Task: estimate the r2SCAN+D3(BJ) result for a neutral tungsten-on-niobium antisite (WNb) in NbW3 in #131 (supercell of 32 atoms, under niobium-rich conditions).
Answer: energy of formation 0.02 eV

Q: What does MACE-MPA-0 (machine-learned potential) give for a neutral oxygen monovacancy (VO) in Sc2Ti2Sn2O in #139 (35-atom cell, chemical potentials of the pure elements)?
A: The energy of formation is 5.41 eV.

Q: What does r2SCAN meta-GGA give for a neutral nickel monovacancy (VNi) in bunsenite (NiO) (supercell of 32 atoms, under oxygen-rich conditions) (remark: not the ground state)?
A: The energy of formation is -0.77 eV.

Q: What does r2SCAN meta-GGA give for a neutral silicon monovacancy (VSi) (next to 3 Ti and 3 W) in WTi2C2Si in #156 (48-atom cell, chemical potentials of the pure elements)?
A: The energy of formation is 1.42 eV.

Q: What does DFT-LDA give for a neutral indium-on-gold antisite (InAu) in Ba2AuInO4 in #123 (32-atom cell, chemical potentials of the pure elements) (remark: doubtful: it includes the strain energy of another functional's geometry)?
A: The energy of formation is 0.41 eV.

Task: estimate the HSE06 hybrid DFT result for a neutral nitrogen interstitial defect (N_i) in NpSbSe in #129 (24-atom cell, chemical potentials of the pure elements) (remark: doubtful: it includes the strain energy of another functional's geometry).
Answer: energy of formation 1.99 eV

Task: estimate the BLYP result for a neutral strontium monovacancy (VSr) in SrMg5 in #123 (supercell of 54 atoms, under magnesium-rich conditions) (remark: doubtful: it includes the strain energy of another functional's geometry).
Answer: energy of formation 0.63 eV

Q: What does r2SCAN meta-GGA give for a neutral hafnium monovacancy (VHf) (7-fold site) in Hf2Te3 in #148 (supercell of 30 atoms, under tellurium-rich conditions)?
A: The energy of formation is -1.19 eV.

Q: What does DFT (PBEsol) give for a neutral gallium monovacancy (VGa) (site 3 of 3) in In3Ga3As4Sb2 in #6 (24-atom cell, chemical potentials of the pure elements)?
A: The energy of formation is 1.76 eV.

Task: estimate the r2SCAN+SOC result for a neutral yttrium-on-aluminum antisite (YAl) (14-fold site) in LaY4Al5 in #123 (40-atom cell, chemical potentials of the pure elements) (remark: doubtful: it includes the strain energy of another functional's geometry).
Answer: energy of formation 1.58 eV

Q: What does r2SCAN meta-GGA give for a neutral selenium-on-tellurium antisite (SeTe) in WSeTe in #59 (24-atom cell, chemical potentials of the pure elements) (remark: doubtful: it includes the strain energy of another functional's geometry)?
A: The energy of formation is -0.81 eV.

Q: What does r2SCAN meta-GGA give for a neutral tellurium monovacancy (VTe) (site 1 of 3) in a sheet of Hf2PtSe3Te3 (27-atom cell, chemical potentials of the pure elements)?
A: The energy of formation is 1.09 eV.

Task: estimate the DFT (PBEsol) result for a neutral Mg vacancy (site 1 of 2) in Mg2HfZrRh4 in P4/mmm (32-atom cell, from the pure elements).
Answer: energy of formation 2.63 eV

Task: estimate the OFR2 result for a neutral carbon-on-sulfur antisite (CS) in Y4CNS2 in #164 (32-atom cell, chemical potentials of the pure elements) (remark: doubtful: it includes the strain energy of another functional's geometry).
Answer: energy of formation 5.01 eV

Q: What does SevenNet-0 (machine-learned potential) give for a neutral palladium monovacancy (VPd) (site 1 of 3) in MnPd5 in #38 (supercell of 36 atoms, under palladium-rich conditions)?
A: The energy of formation is 0.97 eV.

Task: estimate the HSE06 hybrid DFT result for a neutral zinc monovacancy (VZn) in CaAu6Zn6 in #191 (39-atom cell, chemical potentials of the pure elements) (remark: doubtful: it includes the strain energy of another functional's geometry).
Answer: energy of formation 0.77 eV

Q: What does r2SCAN+SOC give for a neutral silicon monovacancy (VSi) (site 2 of 2) in MoSi3C4 in #25 (32-atom cell, chemical potentials of the pure elements)?
A: The energy of formation is 5.53 eV.

Task: estimate the r2SCAN meta-GGA result for a neutral germanium monovacancy (VGe) (site 1 of 5) in Zr4AlGe7 in #5 (48-atom cell, chemical potentials of the pure elements).
Answer: energy of formation 2.34 eV

Q: What does vdW-DF-cx give for a neutral Cu-on-W antisite (14-fold site) in WCu4 in Pm (30-atom cell, Cu-rich) (remark: doubtful: it includes the strain energy of another functional's geometry)?
A: The energy of formation is 0.92 eV.

Task: estimate the SevenNet-l3i5 (machine-learned potential) result for a neutral hydrogen interstitial defect (H_i) in Zr6B2CS3 in #2 (36-atom cell, chemical potentials of the pure elements).
Answer: energy of formation 0.12 eV

Q: What does r2SCAN meta-GGA give for a neutral carbon self-interstitial (C_i) in La2CN3Cl in #65 (28-atom cell, chemical potentials of the pure elements)?
A: The energy of formation is 2.29 eV.

Q: What does MACE-MPA-0 (machine-learned potential) give for a neutral cadmium self-interstitial (Cd_i) in ilmenite CdSnO3 (40-atom cell, chemical potentials of the pure elements) (remark: doubtful: the cell, or its vacuum, may be too small for this result)?
A: The energy of formation is 1.56 eV.

Task: estimate the PET-OMat-S (machine-learned potential) result for a neutral selenium monovacancy (VSe) (site 4 of 5) in a sheet of TiSn4S5Se5 (30-atom cell, chemical potentials of the pure elements).
Answer: energy of formation 0.98 eV

Task: estimate the DFT-LDA result for a neutral nitrogen interstitial defect (N_i) in Sc8C3Se3O in #166 (30-atom cell, chemical potentials of the pure elements) (remark: doubtful: it includes the strain energy of another functional's geometry).
Answer: energy of formation -3.84 eV

Task: estimate the r2SCAN+rVV10 result for a neutral Al interstitial in InGa2AlO6 in R-3 (40-atom cell, from the pure elements) (remark: doubtful: it includes the strain energy of another functional's geometry).
Answer: energy of formation 0.85 eV

Q: What does r2SCAN meta-GGA give for a neutral Rh vacancy (next to 8 Al, 2 Co and 4 Rh) in RuRh3Co2Al6 in P4/mmm (48-atom cell, from the pure elements)?
A: The energy of formation is 2.60 eV.

Q: What does PET-OMat-S (machine-learned potential) give for a neutral zirconium-on-molybdenum antisite (ZrMo) (site 3 of 3) in Zr2TiMo3N6 in #149 (36-atom cell, chemical potentials of the pure elements)?
A: The energy of formation is -1.26 eV.

Task: estimate the HSE06 hybrid DFT result for a neutral O vacancy (site 1 of 2) in K2Zn3O4 in C2/c (36-atom cell, from the pure elements) (remark: doubtful: it includes the strain energy of another functional's geometry).
Answer: energy of formation 3.92 eV

Q: What does PET-OMat-S (machine-learned potential) give for a neutral tin monovacancy (VSn) (site 4 of 5) in ordered Sn0.3125Ge0.625Si0.0625 in #156 (48-atom cell, chemical potentials of the pure elements)?
A: The energy of formation is 1.54 eV.

Q: What does MS0 give for a neutral Cu interstitial in K4HClBr2 in P2/m (32-atom cell, from the pure elements) (remark: doubtful: it includes the strain energy of another functional's geometry)?
A: The energy of formation is 2.32 eV.

Q: What does PBEsol+D3 give for a neutral phosphorus monovacancy (VP) in CaCdPH in #186 (32-atom cell, chemical potentials of the pure elements) (remark: doubtful: it includes the strain energy of another functional's geometry)?
A: The energy of formation is 2.93 eV.

Task: estimate the r2SCAN meta-GGA result for a neutral magnesium monovacancy (VMg) in ordered Mg2Si0.25Ge0.75 in #221 (24-atom cell, chemical potentials of the pure elements) (remark: doubtful).
Answer: energy of formation 1.97 eV